We ran transition-state theory on HSE06-D3(BJ)//r²SCAN+rVV10 with a CCSD(T) cluster correction on the reaction O-H* + O-In(OH)2* → (O)2In(OH)* + H2O (condensation; following O-H* + InMe3 → O-InMe2* + CH4 and then O-InMe2* + H2O → O-InMe(OH)* + CH4 and then O-InMe(OH)* + H2O → O-In(OH)2* + CH4; the grafted In is bonded to one O and one OH of the surface) on OH-functionalized amorphous SiO2 (4.1 groups/nm²) (1.45 nm² cell) (remark: not checked against measurements; one patch of a glass that a learned potential made; the products lie above the transition state) and found that its log_10 of the elementary rate constant k in s⁻¹ for passage over the barrier at T = 100 °C is 10.3, its log_10 of the elementary rate constant k in s⁻¹ for passage over the barrier at T = 200 °C is 10.8, its log_10 of the elementary rate constant k in s⁻¹ for passage over the barrier at T = 300 °C is 11.1 and its log_10 of the elementary rate constant k in s⁻¹ for passage over the barrier at T = 400 °C is 11.4.
We ran r²SCAN+rVV10 on a Mo atom (bonded to 2 O and 2 Cl, and to F of the surface) of intact adsorbed MoO2Cl2 on amorphous HfO2 surface at a coverage of 6.7 F atoms per nm² (coverage 0.84 per nm²) (remark: one small patch, and a learned potential made the glass; the surface is metastable, as it has a lower form; at best metastable, as a reacted form is lower) and found that its internuclear distance of the molybdenum-oxygen bond is 1.71 angstrom, its d_min(Mo–Cl) is 2.23 angstrom, its longest Mo–Cl bond is 2.26 angstrom, its Mo(adsorbate)-F(surface) bond distance is 2.18 angstrom and its Δz above the uppermost heavy atom of the adsorbate-free surface is -0.2 angstrom.